Simulation summary

1. a-InZnO (In:Zn = 1:5), Zn atom (bonded to 3 O at 1.89 to 1.93 Å), pristine structure from quench run 6: LAK on r2SCAN geometries (remark: such values missed their lab check; a learned potential made the glass) quadrupole coupling C_Q of ⁶⁷Zn 51.9 MHz